Within PET-MAD-S 1.6+D3(BJ) (machine-learned potential), CsHg2InSe4 (space group I222) (remark: without LO-TO splitting) is found to have a highest zone-center phonon of 243 cm-1. Within PET-OMat-S (machine-learned potential), Zr5C4N (space group Immm) (remark: without LO-TO splitting) is found to have a highest zone-center phonon of 595 cm-1. SrRhGa (space group P4/nmm) was studied in PBEsol (remark: without LO-TO splitting), where its highest zone-center phonon equals 233 cm-1. Within PBEsol, CoNi4Cu5 (space group C2/m) (remark: without LO-TO splitting) is found to have a highest zone-center phonon of 284 cm-1. Within PBEsol, K2CdSnS4 (space group I-4) (remark: without LO-TO splitting) is found to have a highest zone-center phonon of 347 cm-1. Sr4BiBr5 (space group C2/m) was studied in PET-OMat-S (machine-learned potential) (remark: without LO-TO splitting), where its highest zone-center phonon equals 143 cm-1. Within PBEsol, FeCo6Ni2 (space group Immm) (remark: without LO-TO splitting) is found to have a highest zone-center phonon of 289 cm-1. NiAl5 (space group P-3m1) was studied in MEAM (force field) (remark: without LO-TO splitting), where its highest zone-center phonon equals 363 cm-1.